DFT results

| crystal | case | theory | remark | result |
|---|---|---|---|---|
| α-quartz SiO2(0001) surface with 9.7 geminal OH groups per nm² | etch step (*O)2SiF2 + HBr(g) → (*O)SiBrF2 + *OH (HBr breaking the Si-O back bond), 1.44 nm² cell | r2SCAN+rVV10 | this method missed its lab check on barriers | activation barrier (from the adsorbed state) 1.79 eV; transition-state energy (relative to the separated reactants) 1.27 eV; reverse barrier 0.60 eV |
| H-terminated Si0.5Ge0.5(100)-(2×1) with one H per dimer atom | etch step (*Ge)Si(OH)3 + H2O(g) → *GeH + Si(OH)4(g) (H2O breaking the last Si-Ge back bond; once the site has reacted with 2 H2O), at the Si that starts bonded to O at 1.63, O at 1.64, O at 1.64 and Ge at 2.39 Å, whose 2.39 Å bond breaks, 1.22 nm² cell | r2SCAN+rVV10 | this method missed its lab check on barriers; one random arrangement of the alloy | activation barrier (from the adsorbed state) 1.13 eV; transition-state energy (relative to the separated reactants) 0.66 eV |
| H-covered Si(100)-(2×1) at 1 ML (one H per dimer atom) | reaction Si-H* + SiPh(OMe)3 → Si-SiPh(OMe)2* + MeOH (ligand exchange on a hydrogen-ended surface), 1.18 nm² cell | HSE06-D3(BJ)//r2SCAN+rVV10 | not checked against measurements | activation barrier (from the adsorbed state) 1.77 eV; transition-state energy (relative to the separated reactants) 1.08 eV; reverse barrier (from the adsorbed products) 1.14 eV; overall barrier (largest rise from any state to a later one, desorption included) 1.77 eV |
| a-Si3N4 with 4.3 NH2/nm² and 4.3 NH/nm² | reaction C5HF6O2* + H2O → Hhfac + OH* at a full inhibitor layer of hexafluoroacetylacetone (enol) (bound by Hhfac + NH2* → C5HO2F6* + NH3; 1.7 per nm²), 1.16 nm² cell | HSE06-D3(BJ)//r2SCAN+rVV10 | r2SCAN+rVV10 missed its lab check on layers' densities and losses; its edge-sharing tetrahedra may be unusually reactive; one patch of a glass that a learned potential made; the slab has a lower form | activation barrier (from the adsorbed state) 1.18 eV; transition-state energy (relative to the separated reactants) 0.89 eV; reaction energy (from the separated reactants to the adsorbed products) -0.61 eV; reaction energy (from the separated reactants to the separated products) 0.17 eV; desorption energy of the gaseous product 0.78 eV |